Simulation summary

With PBEsol+D3, we obtain for a GeSi3C3Sn(11-20) slab [P3m1] (slab thickness = 8.5 Å) a density of states within about 0.2 eV of the Fermi level of 0.301 states/eV per atom.

Calculations on an ultrathin sheet of ReNa2IBr5 with DFT (PBEsol) yield a mean distance to the nearest neighbour of 2.624 Å, a height between the outermost atoms of 3.218 Å, a lattice constant a of 7.191 Å, a lattice constant b of 12.33 Å, a mean distance from I to its nearest neighbour of 2.707 Å and a mean distance from Br to its nearest neighbour of 2.517 Å.

Calculations on a (111) surface slab of CdMg3 (~13 Å thick, outermost Cd replaced by Sn) with RPBE (remark: doubtful) yield a density of states within about 0.2 eV of the Fermi level of 0.374 states/eV per atom.

Calculations on a V_Sc^0 center in GaScIn2O6 [R3] (40-atom simulation cell, with respect to the elemental phases) with r2SCAN meta-GGA (remark: doubtful: it includes the strain energy of another functional's geometry) yield a defect formation energy of 14.0 eV.

Calculations on HfZrN2 [P4/mmm] with SevenNet-0 (machine-learned potential) yield an energy of formation of -1.7 eV/atom.

With rVV10, we obtain for an ultrathin sheet of zinc diiodide (ZnI2) [P4_2/nmc] (3 monolayers) an electron affinity of 3.9 eV.

Calculations on Sn4S6TeSe [R3m] with DFT (PBE) yield a shear modulus (Hill average) of 21.58 GPa, a Young's modulus (Hill average) of 53.59 GPa, a highest zone-centre vibration of the computed cell of 286.3 cm⁻¹, a Poisson's ratio (Hill average) of 0.242, a longitudinal speed of sound in a polycrystal of 3.736 km/s and a transverse speed of sound in a polycrystal of 2.180 km/s.

Calculations on an α-lithia(311) slab (slab thickness = 12.6 Å) with vdW-DF-cx yield a surface energy of 1.7 J/m2.

Calculations on the (111) surface plane of cesium hexaiodostannate(IV) (Cs2SnI6) [Fm-3m] (slab thickness = 13.9 Å) with r2SCAN meta-GGA (remark: doubtful: it includes the strain energy of another functional's geometry) yield a surface energy of 0.1 J/m2.

Measurements on SiO2 (amorphous) find a mean surface energy of 0.26 J/m² (296 K, total surface energy (enthalpy), heat of solution). Calculations on the (110) surface plane of stishovite (silicon dioxide) (slab thickness = 8.9 Å) with SevenNet-l3i5 (machine-learned potential) yield a surface energy of 1.3 J/m2.

Calculations on AgPbSn [Fmmm] with MACE-MPA-0 (machine-learned potential) yield a shear modulus (Hill average) of 10.73 GPa, a Young's modulus (Hill average) of 29.95 GPa, a Poisson's ratio (Hill average) of 0.395, a longitudinal speed of sound in a polycrystal of 2.571 km/s, a transverse speed of sound in a polycrystal of 1.070 km/s and an elastic Debye temperature of 122.3 K.

Calculations on Nb3TaGa4O16 [I-42m] with DFT (PBEsol) yield a hole mass (harmonic mean over directions) of 1.238 m_e, a shear modulus (Hill average) of 49.53 GPa, a Young's modulus (Hill average) of 136.2 GPa, a highest zone-centre vibration of the computed cell of 914.3 cm⁻¹ and an energy of mixing from GaNbO4 and GaTaO4 in the I-4m2 structure of 0.192 meV/atom.

Calculations on an ultrathin sheet of Ga2SeS [P6_3mc] (4 monolayers) with HSE06@PBE (remark: doubtful) yield an electron affinity of 4.4 eV.

With DFT (PBE), we obtain for Sr2TiNbO6 [P4/mmm] a lattice constant a of 5.655 Å, a lattice constant c of 4.015 Å, a density of 5.330 g/cm³, a mean distance to the nearest neighbour of 2.164 Å and a mean distance from Sr to its 12 nearest neighbours of 2.831 Å.

With HSE06 hybrid DFT, we obtain for an ultrathin sheet of PbSn3O4 (remark: doubtful) an ionization energy of 6.0 eV.

With DFT (PBE), we obtain for a SnMn3(0001) slab [P6_3/mmc] (slab thickness = 4.3 Å) a net moment of 2.5 μB/atom.